Simulation summary

formula	space group	functional	remark	Pugh's ratio B/G	vl [km s⁻¹]	shear sound velocity [km s⁻¹]	average sound speed v_avg [km s⁻¹]	Debye temperature [K]	κ_min [W/mK]
Heusler InCu2Gd	-	r2SCAN	metallic, and in good metals electrons carry most of the heat	2.29	4.00	2.10	2.35	266	0.66
Pt8La2As	No. 38	r2SCAN	metallic, and in good metals electrons carry most of the heat	2.90	4.04	1.96	2.21	246	0.62
V3Hf2Si4	No. 14	r2SCAN	metallic, and in good metals electrons carry most of the heat	1.47	6.66	3.98	4.40	537	1.4
Pt6Pd2La2Sb	No. 38	r2SCAN	metallic, and in good metals electrons carry most of the heat	3.80	3.79	1.67	1.89	207	0.54
Ti4Sn2C	I4/mmm	r2SCAN	metallic, and in good metals electrons carry most of the heat	2.03	5.73	3.12	3.49	401	0.99
BaAg8Al4	I4/mmm	r2SCAN	metallic, and in good metals electrons carry most of the heat	3.58	3.86	1.74	1.96	220	0.58
Al4SrBaO8	No. 44	r2SCAN	-	1.72	6.40	3.66	4.07	505	1.3
Al2Ga2MgLa	No. 164	r2SCAN	metallic, and in good metals electrons carry most of the heat	2.04	4.87	2.65	2.95	320	0.75
CdAuSr	No. 62	r2SCAN	metallic, and in good metals electrons carry most of the heat	2.70	3.01	1.50	1.68	169	0.38
Ca12MgZn6	Im-3	r2SCAN	metallic, and in good metals electrons carry most of the heat	2.28	4.01	2.11	2.36	222	0.46
InMg2Ca	No. 59	r2SCAN	metallic, and in good metals electrons carry most of the heat	1.60	4.59	2.68	2.97	297	0.62
Rh6NbMg5	No. 65	r2SCAN	metallic, and in good metals electrons carry most of the heat	1.97	5.55	3.05	3.40	412	1.1
Ir2RhZr	No. 123	r2SCAN	metallic, and in good metals electrons carry most of the heat	1.78	5.49	3.11	3.46	415	1.1
MoLaBa2O6	No. 12	r2SCAN+U	-	3.00	5.42	2.61	2.93	346	0.93
C8H14N4OS	No. 2	r2SCAN+rVV10	-	1.83	3.81	2.14	2.38	341	1.0
Ag3MgBa4	No. 25	r2SCAN	metallic, and in good metals electrons carry most of the heat	2.37	2.53	1.32	1.47	130	0.25